DFT results

- wet-etch step in which aqueous HF cleaves the Si-H bond of SiGeSn (modeled as the cluster Si(SiH₃)(SnH₃)(OH)-H), explicit solvation by 3 further H2O, 1 mol dm⁻³ etchant, by an associative mechanism: ωB97M-V/SMD//B3LYP-D4 (remark: this method missed its lab check; the change with temperature is unreliable) Gibbs energy barrier at 80 °C (largest rise from the reactants or any minimum reached first) 77.3 kJ/mol, log10 of the Eyring rate per bond in s⁻¹ (80 °C, 1 mol/L of etchant) 1.4
- the aqueous cleavage of the Si-N bond of Si(NHSiH3)F2-NHSiH3 (a cluster model of silicon nitride) by acid hydrolysis with H3O⁺, 3 further explicit waters, etchant at 1 mol/L, associative path: ωB97M-V/SMD//B3LYP-D4 (remark: this method missed its lab check; the change with temperature is unreliable; ωB97M-V's Si-N barriers are far below those from measured etch rates) Gibbs energy barrier at 80 °C (largest rise from the reactants or any minimum reached first) 68.7 kJ/mol, log10 of the Eyring rate per bond in s⁻¹ (80 °C, 1 mol/L of etchant) 2.7, Gibbs energy barrier at 160 °C (largest rise from the reactants or any minimum reached first) 82.7 kJ/mol, log10 of the Eyring rate per bond in s⁻¹ (160 °C, 1 mol/L of etchant) 3.0
- Ge(GeH₃)(SiH₃)(OH)-SiH₃ + CH3C(O)OOH reaction in water (Ge-Si bond oxidation, cluster model of SiGe), 3 more waters included explicitly, 1 mol dm⁻³ etchant, oxidation proceeds stepwise: ωB97M-V/SMD//B3LYP-D4 (remark: this method missed its lab check; the change with temperature is unreliable; ωB97M-V's barriers for Ge and SiGe are far above those from measured etch rates) Gibbs energy barrier at 80 °C (largest rise from the reactants or any minimum reached first) 95.5 kJ/mol, log10 of the Eyring rate per bond in s⁻¹ (80 °C, 1 mol/L of etchant) -1.3
- aqueous-phase Si-N cleavage by HF + HCl in SiF₃-NHSiH₃ (SiN cluster model), 3 extra explicit H2O, [preassociated etchant] = 1 M, associative mechanism: ωB97M-V/SMD//B3LYP-D4 (remark: this method missed its lab check; the change with temperature is unreliable; ωB97M-V's Si-N barriers are far below those from measured etch rates) Gibbs energy barrier at 80 °C (largest rise from the reactants or any minimum reached first) 61.8 kJ/mol, log10 of the Eyring rate per bond in s⁻¹ (80 °C, 1 mol/L of preassociated etchant) 3.7